Calculated properties

[DFT-LDA] pyrargyrite Ag3SbS3 (R3c), Ti substituting for Sb, 1 in 4: avg. dopant–NN distance (3 neighbors) = 2.284 Å, per-atom volume change ΔV/V0 = -2.859 %
[r2SCAN meta-GGA] Ni3Zn2O8 (P63mc), P substituting for O (next to 3 Ni), 1 in 16 (remark: doubtful): avg. dopant–NN distance (3 neighbors) = 1.621 Å
[PBE+D3(BJ)] Zr2S3Te (P3m1), P substituting for S (site 1 of 3), under +3% of biaxial strain in the (0001) plane (on the ordered crystal's own axes), 16.7% P: avg. dopant–NN distance (3 neighbors) = 2.569 Å, per-atom volume change ΔV/V0 = -4.087 %
[rev-vdW-DF2] orthorhombic germanium monosulfide (Pnma), substitutional lithium on the germanium site, 12.5% Li: avg. dopant–NN distance (3 neighbors) = 2.645 Å, per-atom volume change ΔV/V0 = -6.381 %
[r2SCAN meta-GGA] PtPdTe2Se2 (Pm), substitutional iodine on the tellurium site (next to 2 Pd and 1 Pt), 1 in 8 (remark: doubtful): avg. dopant–NN distance (3 neighbors) = 2.708 Å
[r2SCAN meta-GGA] Hf2CSn MAX phase (P63/mmc), Zr substituting for Hf, 6.25% Zr: avg. dopant–NN distance (3 neighbors) = 2.314 Å
[r²SCAN+D3(BJ)] TaWS2Se2 (P3m1), substitutional phosphorus on the sulfur site (next to 3 W), 25% P: avg. dopant–NN distance (3 neighbors) = 2.295 Å, per-atom volume change ΔV/V0 = -3.317 %
[PBE+D3(BJ)] InGa3Se3S (P3m1), Cl substituting for Se (site 3 of 3), 16.7% Cl: avg. dopant–NN distance (3 neighbors) = 2.648 Å, per-atom volume change ΔV/V0 = -1.816 %
[r2SCAN meta-GGA] proustite (silver thioarsenite), substitutional silicon on the arsenic site, 16.7% Si: avg. dopant–NN distance (3 neighbors) = 2.131 Å, per-atom volume change ΔV/V0 = 0.536 %